PBEsol predicts that a V_Ag× center in Cu₃Ag₂Pd₄ in C2/m, no. 12 (relative to the pure elements, supercell of 36 atoms) has an E_f of 1.53 eV.
PBEsol gives a neutral Co-on-P antisite in CoP2O7 in C2 (30-atom cell, from the pure elements) (remark: doubtful: the cell isn't fully relaxed) an E_f of 5.52 eV.
LDA predicts that a Liᵢ× center in ordered Na₀.₅Li₀.₅YF₄ in Cmcm, no. 63 (relative to the pure elements, supercell of 24 atoms) (remark: doubtful: it includes the strain energy of another functional's geometry) has an E_f of 1.03 eV.
PBEsol predicts that a V_S× center (2-fold site) in aluminum sulfide in I4₁md, no. 109 (40-atom supercell, S-rich conditions) has an E_f of 3.03 eV.
HSE06 gives a V_Ca× center (site 2 of 2) in IrCa₂Si in R3m, no. 160 (relative to the pure elements, supercell of 28 atoms) (remark: doubtful: it includes the strain energy of another functional's geometry) an E_f of 2.45 eV.
HSE06 predicts that a Zr_Ti× center (site 3 of 5) in ordered Zr₀.₂₅Ti₀.₇₅Si₀.₈₇₅Ge₀.₁₂₅ in Cm, no. 8 (relative to the pure elements, supercell of 32 atoms) (remark: doubtful: it includes the strain energy of another functional's geometry) has an E_f of -0.39 eV.
rMS-RPBEl gives a V_Bi× center in BiCuBa₂O₆ in I4/mmm, no. 139 (relative to the pure elements, supercell of 40 atoms) (remark: doubtful: it includes the strain energy of another functional's geometry) an E_f of 6.51 eV.
HSE06 gives a Nᵢ× center in ScGe₃ in Cmcm, no. 63 (32-atom supercell, Sc-rich conditions) (remark: doubtful: it includes the strain energy of another functional's geometry) an E_f of 0.81 eV.
HSE06 predicts that a neutral Y interstitial in Chevrel-phase YMo6S8 in R-3 (30-atom cell, from the pure elements) (remark: doubtful: it includes the strain energy of another functional's geometry) has an E_f of -1.73 eV.
PBEsol gives a V_Sb× center (site 1 of 2) in strontium pyroantimonate in Imma, no. 74 (relative to the pure elements, supercell of 44 atoms) an E_f of 14.10 eV.
TM gives a V_Co× center in Co₂NiTe₄ in I4₁/amd, no. 141 (relative to the pure elements, supercell of 28 atoms) (remark: doubtful: it includes the strain energy of another functional's geometry) an E_f of 1.49 eV.
PBEsol gives neutral vanadium on the tantalum site (site 2 of 2) in VTa₃N₄ in P6̄m2, no. 187 (relative to the pure elements, supercell of 32 atoms) an E_f of 0.10 eV.
PET-OMat-S (machine-learned potential) predicts that a Sn_Pt× center (next to 3 Pt and 3 Sn) in SnInPt₄Ba₂ in P3̄m1, no. 164 (relative to the pure elements, supercell of 32 atoms) has an E_f of 0.77 eV.
PBEsol gives a V_Pb× center (site 1 of 5) in ordered PbS₀.₆Se₀.₂Te₀.₂ in Imm2, no. 44 (relative to the pure elements, supercell of 30 atoms) an E_f of 1.89 eV.
PET-OMat-S (machine-learned potential) predicts that a V_Sc× center (4-fold site) in Sc₅Se₄ in I4/m, no. 87 (27-atom supercell, Sc-rich conditions) has an E_f of 0.56 eV.
r2SCAN+D3(BJ)-ATM gives a neutral N vacancy in SrLa2InN in P4/mmm (30-atom cell, from the pure elements) an E_f of 3.59 eV.
r2SCAN+rVV10 gives a Ta_Mo× center in MoTaS₃Te in Imm2, no. 44 (relative to the pure elements, supercell of 24 atoms) an E_f of -1.10 eV.
r2SCAN predicts that a V_Sr× center (site 3 of 3) in Bi₃Sr₅O in Fmmm, no. 69 (relative to the pure elements, supercell of 36 atoms) has an E_f of 3.11 eV.
PBEsol predicts that a neutral Si-on-Pt antisite in Pt4GaSi in P4/mmm (24-atom cell, from the pure elements) has an E_f of 2.02 eV.
PET-OMat-S (machine-learned potential) predicts that an As_Bi× center in Bi₂Ti₆As in P31m, no. 157 (relative to the pure elements, supercell of 27 atoms) has an E_f of -1.61 eV.
PBEsol predicts that a V_C× center (next to 6 Ti) in ordered Hf₀.₅Ti₁.₅C in P3̄m1, no. 164 (relative to the pure elements, supercell of 36 atoms) has an E_f of 2.76 eV.
AM05 predicts that a V_La× center (site 1 of 2) in Pt₂La₃Si₄ in C2/m, no. 12 (relative to the pure elements, supercell of 27 atoms) (remark: doubtful: it includes the strain energy of another functional's geometry) has an E_f of 4.66 eV.
LDA gives a V_Ag× center (next to 3 Ag, 1 Se and 3 Te) in ordered Ag₂Se₀.₂₅Te₀.₇₅ in P1, no. 1 (relative to the pure elements, supercell of 24 atoms) (remark: doubtful: it includes the strain energy of another functional's geometry) an E_f of 0.62 eV.
HSE06 gives a V_Zn× center in ordered Hg₀.₅Zn₀.₅Se in Pmn2₁, no. 31 (relative to the pure elements, supercell of 32 atoms) (remark: doubtful: it includes the strain energy of another functional's geometry) an E_f of 3.82 eV.
HSE06 predicts that a V_F× center in TaCs₂F₂Br₄ in C2/m, no. 12 (relative to the pure elements, supercell of 36 atoms) (remark: doubtful: it includes the strain energy of another functional's geometry) has an E_f of 5.66 eV.
HSE06 predicts that a neutral Si vacancy (next to 5 Si, 3 Ti and 2 V) in TiV2Si6 in C222 (36-atom cell, from the pure elements) (remark: doubtful: it includes the strain energy of another functional's geometry) has an E_f of 2.92 eV.
PBEsol predicts that a neutral S-on-Se antisite in CuIn5S4Se4 in P-42m (28-atom cell, from the pure elements) has an E_f of -0.12 eV.
r2SCAN+SOC predicts that a Nᵢ× center in Pt₈Y₂P in Cm, no. 8 (relative to the pure elements, supercell of 33 atoms) (remark: doubtful: it includes the strain energy of another functional's geometry) has an E_f of 1.41 eV.
PBEsol gives a neutral Si interstitial in Hf4SiN3 in P63/mmc (48-atom cell, from the pure elements) (remark: doubtful) an E_f of 1.14 eV.
HSE06 gives a Hᵢ× center in Ga₄Cu₃La in P4/mmm, no. 123 (relative to the pure elements, supercell of 32 atoms) (remark: doubtful: it includes the strain energy of another functional's geometry) an E_f of -0.23 eV.
PBEsol gives a neutral Se-on-Te antisite (site 3 of 3) in Sr6SeTe5 in C2/m (36-atom cell, from the pure elements) an E_f of -0.57 eV.
N12 predicts that a V_Ni× center (site 2 of 3) in SnNi₄Sr₂Sb₃ in P4̄m2, no. 115 (relative to the pure elements, supercell of 30 atoms) (remark: doubtful: it includes the strain energy of another functional's geometry) has an E_f of 0.79 eV.